DFT-r2SCAN run on TaMn3Rh4 intermetallic in P4/mmm, #123 finished: PDOS(EF) of tantalum 5d orbitals per eV per atom of Ta = 0.30, PDOS(EF) of manganese 3d orbitals per eV per atom of Mn = 0.10, PDOS(EF) of rhodium 4d orbitals per eV per atom of Rh = 0.13
r2SCAN+U run on In3VF6 (indium vanadium fluoride) in Pnnm, #58 finished: c-axis hole effective mass = 0.22 m_0, m*h,a = 3.5 m_0, hole effective mass along [010] = 4.7 m_0
DFT-HSE06 run on Dy3NS3 in Pnma, #62 (remark: 4f levels left out) finished: computed band gap = 2.3 eV
DFT-r2SCAN run on Y3Cu2B2N3 in I4/mmm, #139 finished: interband contribution to ε2 at 3 eV = 9.0, interband contribution to ε2 at 5 eV = 4.4
r2SCAN with spin–orbit coupling run on Mg(HSO4)2·H2O in P21/c, #14 finished: spin-splitting energy ΔE (VB) = 0.00 meV, spin-splitting parameter α of the valence band = 0.00 eV Å, conduction-electron spin splitting = 0.00 meV, spin-splitting coefficient α for conduction electrons = 0.00 eV Å
r2SCAN+U run on Ca2NiTe4O10Cl2 in P-1, #2 finished: Weiss constant θ = -0.74 K
DFT-r2SCAN run on Fe3CoB4 in Pm finished: product of resistivity and electron mean free path along the least favourable axis = 53.3 ×10⁻¹⁶ Ω m²
DFT-r2SCAN run on Na2CdSi2O6 in Pmn21, #31 finished: E above hull = 9 meV atom⁻¹, cohesive energy per atom = 5.16 eV/atom, calculated density = 3.80 g/cm3